Simulation summary

Formula	Symmetry	Case	Theory	Remark	κ_lat(200 K) [W/(m·K)]	κ_lat(400 K) [W/(m·K)]	κ_lat(600 K) [W/(m·K)]
4H-SiC	P6_3mc, No. 186	substitutional iridium on the carbon site, 4H, C(k) site, q = +1, defect concentration 1×10²⁰ cm⁻³, free-carrier scattering neglected, directionally averaged	HSE06 (partly with r2SCAN force constants) + T-matrix and Boltzmann transport	the same calculation in r2SCAN missed its lab check on dopants that give free carriers; the defect's scattering is probably a little low; from a small supercell, whose images affect the defect strongly	170	116	88.0